First-principles data

With HSE06 hybrid DFT, we obtain for Mg incorporated on the Ag sublattice (MgAg) in AgInGa₅ (P4/mmm, no. 123) (1 in 8) (remark: doubtful) a ΔE_sub of -0.40 eV.
With HSE06 hybrid DFT, we obtain for SrIr2Si2 (I4/mmm) a DOS within ~0.4 eV of EF of 0.218 states/eV per atom.
Calculations on C15 ZrCr₂ (Fd3̄m, no. 227) with DFT-LDA yield a DOS within ~0.4 eV of EF of 0.882 states/eV per atom.
With r2SCAN meta-GGA, we obtain for a neutral As antisite on the In site (AsIn) (site 5 of 5) in In₅GaP₄As₂ (P3m1, no. 156) (36-atom cell, from the pure elements) a defect formation energy of 2.23 eV.